Computed values

Task: estimate the HSE06 on r²SCAN geometries result for an O atom (bonded to 1 In, 1 Ga and 2 Zn; 3.02 Å from the defect) at an O vacancy (charge 0; the missing O was bonded to 1 Ga and 3 Zn; nearest metals Zn at 1.7 Å, Ga at 1.8 Å, Zn at 2.2 Å, Zn at 3.3 Å and Zn at 3.5 Å) in amorphous InGaZnO4 of low density (5.53 g/cm³) (remark: such values missed their lab check; a learned potential made the glass).
Answer: NQCC C_Q for ¹⁷O -1.39 MHz

Task: estimate the ωB97M-V//PBE0-D3(BJ) result for the gas-phase reaction Sc(guan)3 → Sc(guan)2 + guan (guan: N,N'-diisopropyl-2-dimethylamidoguanidinato) (remark: not checked against measurements; the functionals disagree widely).
Answer: enthalpy of bond dissociation at 298 K 482.4 kJ mol⁻¹, free energy change ΔG for the reaction at 298 K, 1 bar 400 kJ mol⁻¹, free energy change ΔG for the reaction at 500 K, 1 bar 344 kJ mol⁻¹ and free energy change ΔG for the reaction at 700 K, 1 bar 290 kJ mol⁻¹

Q: What does a collision-limit estimate on r²SCAN-D4//PBE0-D3(BJ) give for the gas-phase reaction GaH2(NHMe) → GaH2 + NHMe (remark: not checked against measurements)?
A: The log10(k∞,max/s⁻¹) at 200 °C is -19.1, the log10(k∞,max/s⁻¹) at 300 °C is -12.6 and the log10(k∞,max/s⁻¹) at 400 °C is -8.0.

Task: estimate the PBEsol on r²SCAN+rVV10 geometries result for a shorted Mo(110)/t-Hf0.5Zr0.5O2(100) (P42/nmc)/Mo(110) capacitor (8 cation planes thick, ordered alloy, clamped to the polar phase's lattice, pseudocubic indices, fourfold axis in the plane along the polar phase's long axis, bcc Mo strained to fit the film, abrupt single-domain model) (remark: not checked against measurements).
Answer: change in the capacitor's total energy on going from the polar film to this phase 45 meV per formula unit and part of the energy relative to the polar capacitor that comes from the two interfaces and the field -0.14 J/m²

Task: estimate the r²SCAN+rVV10 result for polar orthorhombic (Pca21) Hf0.5Zr0.5O2 with Ca on 6.25% of the cation sites and W on 6.25% of the cation sites (stress-free, one quasi-random Hf14Zr14Ca2W2O64 cell, uniform polarization reversal with the polar and spacer layers swapping roles) (remark: not checked against measurements).
Answer: barrier height for polarization switching 38.8 meV per formula unit, ΔE between final and initial polarization states, E_final − E_initial, with dopants kept on their original sites -4.4 meV per formula unit and spontaneous polarisation along c, taken as half the switched charge 53.4 μC/cm²

Q: What does scalar-relativistic LDA give for a pair of neutral S and Ga atoms in vacuum (lowest electronic state found, relative to the separate atoms) (remark: not checked against measurements)?
A: The interatomic potential at 0.2 Å is 9351.4 eV, the interatomic potential at 0.25 Å is 5822.6 eV, the interatomic potential at 0.3 Å is 3761.2 eV, the interatomic potential at 0.35 Å is 2529.1 eV, the interatomic potential at 0.4 Å is 1773.4 eV and the interatomic potential at 0.45 Å is 1291.7 eV.

Q: What does ωB97M-V//ωB97X-D3(BJ) give for the gas-phase dissociative ionization e⁻ + TaCl3(NMe2) → TaCl2(NMe2)⁺ + Cl + 2 e⁻ (remark: not checked against measurements)?
A: The thermochemical threshold at 0 K is 11.12 eV.

Task: estimate the optB88-vdW//r²SCAN+rVV10 result for the reaction C11H19O2* + H2O → Hthd + OH* at a full inhibitor layer of 2,2,6,6-tetramethyl-3,5-heptanedione (enol) (bound by Hthd + OH* → C11H19O2* + H2O; 1.4 per nm²) on amorphous SiO2 with 4.1 OH per nm² (1.45 nm² cell) (remark: r2SCAN+rVV10 missed its lab check on layers' densities and losses; one patch of a glass that a learned potential made; the reference surface relaxed to a lower form; the slab has a lower form).
Answer: E_a from the adsorbed state 1.21 eV, E_TS relative to the separated reactants 0.75 eV, reaction energy from the separated reactants to the adsorbed products -0.29 eV, energy of the separated products relative to the separated reactants 0.72 eV and reaction energy for desorption of the gaseous product 1.01 eV

Q: What does scalar-relativistic ωB97M-V give for a pair of neutral Cd and Bi atoms in vacuum (lowest electronic state found, classical scattering by the repulsive part of the potential, by centre-of-mass energy) (remark: not checked against measurements)?
A: The transport cross section at 100 eV is 5.90 Å², the transport cross section at 300 eV is 3.91 Å², the transport cross section at 1000 eV is 2.27 Å² and the transport cross section at 3000 eV is 1.27 Å².

Task: estimate the PBEsol result for randomly distributed substitutional Cl on N sites in tantalum mononitride (TaN) (space group Fm-3m) (2.9 per 100 lattice sites, or 6% of the N sites) (remark: the perfect host distorts too).
Answer: typical Cl–Cl NN distance 4.00 Å, typical interatomic distance from chlorine to the closest nitrogen atom 2.88 Å, typical interatomic distance from chlorine to the closest tantalum atom 2.51 Å, typical N–N NN distance 2.87 Å, typical interatomic distance from nitrogen to the closest tantalum atom 2.16 Å and typical Ta–Ta NN distance 2.80 Å

Q: What does transition-state theory on PBEsol with r²SCAN+rVV10's prefactor give for a single Cu adatom on W(110) with Pb in a quarter of its top layer (remark: not checked against measurements; the added element's arrangement is assumed)?
A: The jump rate per path along the easiest diffusion direction at 25 °C is 0.015 s⁻¹, the jump rate per path along the easiest diffusion direction at 100 °C is 14 s⁻¹, the jump rate per path along the easiest diffusion direction at 250 °C is 32000 s⁻¹ and the jump rate per path along the easiest diffusion direction at 400 °C is 2.4e+06 s⁻¹.

Q: What does B2GP-PLYP-D3(BJ)//ωB97X-D3(BJ) give for ion-pair production in the gas phase (e + PtS2 → PtS⁺ + S⁻ + e) (remark: not checked against measurements)?
A: The thermochemical threshold at 0 K is 10.71 eV.

Q: What does scalar-relativistic ωB97M-V give for a pair of neutral P and Ta atoms in vacuum (lowest electronic state found, relative to the separate atoms) (remark: not checked against measurements; lacks spin-orbit coupling, which matters here)?
A: The interatomic potential at 0.9 Å is 192.0 eV, the interatomic potential at 1 Å is 121.2 eV, the interatomic potential at 1.1 Å is 76.41 eV, the interatomic potential at 1.2 Å is 48.49 eV, the interatomic potential at 1.3 Å is 30.92 eV and the interatomic potential at 1.4 Å is 19.04 eV.

Task: estimate the ωB97M-V//ωB97X-D3(BJ) result for gaseous GeCl3(dmp) (name: trichloro(3-dimethylaminopropyl)germane) (remark: not checked against measurements).
Answer: VIE 8.95 eV, adiabatic IE 7.85 eV, adiabatic electron affinity E_ea 1.27 eV and vertical detachment energy (VDE) of the anion 2.93 eV

Q: What does r²SCAN-D4//PBE0-D3(BJ) give for the gas-phase reaction MgMe2 + NH3 → MgMe(NH2) + CH4 (remark: not checked against measurements)?
A: The reaction enthalpy at 298 K is -77.7 kJ mol⁻¹.

Q: What does LDA give for Hf0.5Zr0.5O2 (polar orthorhombic, Pca2_1) co-doped with Gd on 3.12% and Sc on 3.12% of cation sites, with charge-compensating vacancies on 1.56% of the O sublattice (stress-free, one quasi-random Hf15Zr15GdScO63 cell)?
A: The ⟨ε^S⟩, static relative permittivity is 23.4, the static dielectric tensor component ε_11 at fixed strain, with 1 along the long axis a is 20.3, the ε_b at fixed strain (static) is 24.7 and the polar-axis (c) static dielectric constant, strain-clamped is 25.3.

Task: estimate the RPBE//rev-vdW-DF2 result for RhH* dissociation to Rh* and H* on the Rh(111) surface.
Answer: forward barrier E_a,fwd, referenced to the adsorbed reactant 0.28 eV

Q: What does r²SCAN+rVV10 give for H2O adsorbed on a bare TiN(100) slab (coverage 0.86 per nm², intact)?
A: The adsorbate net charge from Bader analysis is -0.01 e and the Φ(with adsorbate) − Φ(without adsorbate) is -0.13 eV.

Q: What does B2GP-PLYP-D3(BJ)//ωB97X-D3(BJ) give for the gas-phase dissociative ionization e⁻ + AlBr3(thf) → AlBr3 + THF⁺ + 2 e⁻ (thf: tetrahydrofuran) (remark: not checked against measurements)?
A: The thermochemical threshold at 0 K is 10.93 eV.

Q: What does TASK on r²SCAN geometries give for GaAs (F-43m) with Al on 6.25% of the Ga sites (1.4×10²¹ cm⁻³) (periodic array of neutral dopants, at the undoped r2SCAN lattice, no spin-orbit coupling) (remark: not checked against measurements)?
A: The number of free carriers each dopant contributes to the host bands is 0.00.

Q: What does r²SCAN+rVV10 give for the etch step (*Si)2(*SiH)SiH + NF2(g) → (*Si)2(*SiH)Si• + NHF2(g) (NF2• taking H) on H-Si(100) surface (2×1, 1 H on each dimer atom) (1.18 nm² cell) (remark: not checked against measurements)?
A: The reactant adsorption energy (negative if bound) is -0.15 eV, the energy of the separated products relative to the separated reactants is 0.26 eV, the relative energy of the adsorbed product state (separated reactants = 0) is 0.00 eV and the energy required to desorb the volatile reaction product is 0.26 eV.

Task: estimate the PBEsol + Boltzmann transport with a constant relaxation time result for Pt5HgP (space group P4/mmm) (r2SCAN structure) (remark: the same calculation in r2SCAN missed its lab check on Hall coefficients for a constant mean free path; a component's sign depends on the scattering that is assumed).
Answer: ordinary Hall coefficient for B ∥ a and ω_cτ ≪ 1 at 295 K (R_H < 0 for electrons) 1.76 ×10⁻¹⁰ m³/C, ordinary weak-field Hall coefficient at 295 K with the field along the c axis (negative for electron-like carriers) -1.04 ×10⁻¹⁰ m³/C and 295 K ordinary Hall coeff. (low field, avg. over directions, − for electrons, + for holes) 0.826 ×10⁻¹⁰ m³/C

Task: estimate the scalar-relativistic ωB97M-V result for a pair of neutral V and Cs atoms in vacuum (lowest electronic state found, head-on collision, by centre-of-mass energy) (remark: not checked against measurements).
Answer: minimum interatomic separation R_min in a collision at 1000 eV 0.617 Å and minimum interatomic separation R_min in a collision at 3000 eV 0.437 Å

Task: estimate the B3LYP-D4/C-PCM result for the second activated complex in the rupture of the Si–N bond of Si(OH)3–N(SiH3)2 (a cluster mimicking silicon nitride) by H2F3⁻ in aqueous medium (3 further explicit waters, etchant at 1 mol/L, associative path; at this point: H transfer).
Answer: length of the Si–N bond to the leaving group 1.834 Å and modulus of the imaginary frequency ω_i 477 cm-1